Calculated properties

[r2SCAN+D3(BJ)] CuAlTi2O6 (space group R3) (remark: doubtful): reciprocal of the direction-averaged inverse hole effective mass = 5.199 mₑ